Within HSE06//r²SCAN+rVV10, the removal of one surface atom as SiCl2(g) on initially bare Si(111), with adatoms and rest atoms (2×2), after adsorbing 5.9 HCl per nm² (1.53 nm² cell) (remark: not checked against measurements; a rebuilt layer, which a real surface needn't reach; an upper bound) is found to have a ΔE_rem (minimum over sites found, any ligands supplied by the surface) of 1.55 eV.

The removal of one surface atom as NH3(g) on GaN(10-10) with one OH on each top Ga and one H on each top N, after adsorption of 4.1 HCl per nm² (0.99 nm² slab cell) was studied in HSE06//r²SCAN+rVV10 (remark: not checked against measurements; a rebuilt layer, which a real surface needn't reach; an upper bound), where its ΔE_rem (minimum over sites found, any ligands supplied by the surface) equals 1.47 eV.

The removal of one surface atom as SiF4(g) on HF-exposed α-quartz SiO2(0001), 9.7 F nm⁻², with 2.8 HF nm⁻² adsorbed (1.44 nm² slab cell) was studied in RPBE//r²SCAN+rVV10 (remark: not checked against measurements; a rebuilt layer, which a real surface needn't reach; an upper bound), where its ΔE_rem (minimum over sites found, any ligands supplied by the surface) equals 1.70 eV.

The removal of one surface atom as SiBr(g) on initially unpassivated 4H-SiC(11-20) with 3.7 nm⁻² adsorbed Br (1.07 nm² slab cell) was studied in RPBE//r²SCAN+rVV10 (remark: not checked against measurements; an upper bound), where its ΔE_rem (minimum over sites found, any ligands supplied by the surface) equals 3.68 eV.

The removal of one surface atom as GaF3(g) on initially bare GaAs(110), after adsorbing 5.9 F per nm² (1.35 nm² cell) was studied in HSE06//r²SCAN+rVV10 (remark: not checked against measurements; a rebuilt layer, which a real surface needn't reach; an upper bound), where its ΔE_rem (minimum over sites found, any ligands supplied by the surface) equals 4.18 eV.